Simulation summary

Q: What does HSE06 with r2SCAN's spin-orbit shift give for MoTe$_{2}$/MoSe$_{2}$ bilayer?
A: The calculated E$_{g}$(MoSe$_{2}$) is 1.79 eV and the calculated E$_{g}$(MoTe$_{2}$) is 1.37 eV.

Q: What does r2SCAN+rVV10 with HSE06 band edges give for the Bi$_{2}$O$_{2}$Se (101)/ε-GaSe (0001) interface?
A: The valence band step from GaSe to Bi$_{2}$O$_{2}$Se is 0.668 eV and the conduction band step from GaSe to Bi$_{2}$O$_{2}$Se is -0.164 eV.